| formula | space group | system | method | result |
|---|---|---|---|---|
| Mg2ScSn | P4/mmm | biaxially strained by +2.4% in the (001) plane | CHGNet 0.3.0 (machine-learned potential) | energy relative to the unstrained cell 2.140 meV/atom; mean in-plane stress, positive in tension 0.761 GPa |
| rock-salt AgCl | - | -1.6% uniaxial deformation along [111] | DFT (PBEsol) | energy relative to the unstrained cell 0.216 meV/atom; uniaxial stress, positive in tension -0.213 GPa |
| ordered AlAs0.5Sb0.5 | I-42d | biaxially strained by +1.2% in the (001) plane | DFT (PBEsol) | energy relative to the unstrained cell 2.021 meV/atom; mean in-plane stress, positive in tension 1.054 GPa |
| delafossite AgGaO2 | R-3m | -3% biaxial strain parallel to (0001), zero out-of-plane strain | r2SCAN meta-GGA | energy relative to the unstrained cell 26.43 meV/atom; mean in-plane stress, positive in tension -12.28 GPa |
| Bi2GeO5 | Cmc2_1 | biaxially strained by -0.75% in the (100) plane | r2SCAN meta-GGA | energy relative to the unstrained cell 0.558 meV/atom; mean in-plane stress, positive in tension -0.834 GPa |
| CsAuF6 | R-3m | biaxially strained by +0.5% in the (0001) plane | r²SCAN+SOC | energy relative to the unstrained cell 0.110 meV/atom; mean in-plane stress, positive in tension 0.189 GPa |
| RbAsS2 | Cc | biaxially strained by +2% in the (010) plane | DFT (PBEsol) | energy relative to the unstrained cell 2.635 meV/atom; mean in-plane stress, positive in tension 0.635 GPa |
| GaAl2N3 | I-4m2 | -1.5% uniaxial deformation along [001] | r2SCAN meta-GGA | energy relative to the unstrained cell 1.434 meV/atom; uniaxial stress, positive in tension -2.674 GPa |
| KAg3ZrSe4 | P-43m | +0.8% uniaxial deformation along [110] | r2SCAN meta-GGA | energy relative to the unstrained cell 0.015 meV/atom; uniaxial stress, positive in tension 0.017 GPa |
| ordered AlP0.625Sb0.375 | Pm | biaxially strained by +0.75% in the (010) plane | r2SCAN meta-GGA | energy relative to the unstrained cell 1.276 meV/atom; mean in-plane stress, positive in tension 1.153 GPa |
| AlBP2 | P-4m2 | +0.5% biaxial strain in the (001) plane | DFT (PBEsol) | energy relative to the unstrained cell 0.484 meV/atom; mean in-plane stress, positive in tension 1.029 GPa |
| CsTiO6Cl | P312 | biaxially strained by +1.2% in the (0001) plane | PET-OMAD-S (machine-learned potential) | energy relative to the unstrained cell 3.310 meV/atom; mean in-plane stress, positive in tension 2.868 GPa |
| CaCo2SiSb | I4mm | +2.4% biaxial strain parallel to (001), zero out-of-plane strain | MACE-MPA-0 (machine-learned potential) | energy relative to the unstrained cell 11.04 meV/atom; mean in-plane stress, positive in tension 4.115 GPa |
| LiTlZrF6 | P312 | biaxially strained by -3% in the (0001) plane | DFT (PBEsol) | energy relative to the unstrained cell 5.262 meV/atom; mean in-plane stress, positive in tension -1.705 GPa |
| Mg3BN3 | P4/mmm | biaxially strained by +2% in the (001) plane | r2SCAN meta-GGA | energy relative to the unstrained cell 7.031 meV/atom; mean in-plane stress, positive in tension 5.330 GPa |
| sphalerite-type CdSe | - | biaxially strained by -2% in the (110) plane | DFT (PBEsol) | energy relative to the unstrained cell 5.337 meV/atom; mean in-plane stress, positive in tension -1.508 GPa |